First-principles data

HfZrSiGeO8 (I-4m2), +3.6% biaxial strain in the (001) plane, other dimensions held | HSE06@PBE | calculated smallest direct gap: 6.126 eV
rock-salt yttrium(III) nitride (Fm-3m) | optB88-vdW (remark: without LO-TO splitting) | highest zone-center phonon: 184 cm-1
HfTi3O8 (P2/m), -1% isotropic strain within the (001) plane | PBE | hole mass (harmonic mean over directions): 2.563 m_e | energy relative to the unstrained cell: 2.081 meV/atom | mean in-plane stress, positive in tension: -2.994 GPa
Sc6AlN7 (Immm) | PBE | formation energy: -1.8 eV/atom
Pb2SnTiO6 (P4mm) | PBE | formation energy: -1.9 eV/atom
tetragonal hafnium(IV) oxide, -1.5% [001] uniaxial strain | PBEsol (remark: without LO-TO splitting) | highest zone-center phonon: 682 cm-1 [expt.: unstrained HfO2 (monoclinic, P21/c): highest zone-centre phonon = 774 cm⁻¹ (highest Raman-active mode, Raman spectroscopy)]
Li2CuClBr2 (P3m1) | PBE+D3(BJ) | formation energy: -1.3 eV/atom
HfGe2Si3N8 (Pm), +1.6% isotropic strain within the (100) plane | HSE06@PBE | calculated smallest direct gap: 4.058 eV
MgZnSi2N4 (Pc), at a pressure of 20 GPa | PBEsol | longest distance from N to its first shell of neighbours: 1.724 Å | change in volume: -8.312 %
zinc-blende SiGe, +1.12% [110]/[001] shear strain | AM05 | lowest optical phonon at the zone centre (negative if imaginary): 410.1 cm⁻¹
ZrNbN2 (P4/mmm) | PBEsol | lattice constant a: 3.152 Å | lattice constant c: 4.455 Å | density: 7.961 g/cm³ | mean distance to the nearest neighbour: 2.227 Å | shortest distance from Nb to its first shell of neighbours: 2.227 Å | longest distance from Nb to its first shell of neighbours: 2.229 Å
NaCl-type lanthanum mononitride, +3% equibiaxial strain in (001), other strain components zero | PBEsol+SOC | energy relative to the unstrained cell: 27.34 meV/atom | mean in-plane stress, positive in tension: 7.652 GPa
4H-carborundum | r2SCAN+D3(BJ) (remark: doubtful: it includes the strain energy of another functional's geometry) | formation energy: -0.4 eV/atom [expt.: formation enthalpy = -66.6 kJ/mol, or -0.345 eV/atom (4H)]
double perovskite ScPb2SbO6 | PBEsol | formation energy: -2.0 eV/atom
Ba3HfZr2O9 (P4/mmm) | HSE06@PBE | calculated band gap: 5.0 eV
Mn2P2S3Se3 (R3), +3% equibiaxial strain in (0001), other strain components zero | vdW-DF-cx | magnetic moment: 0.0 μB/atom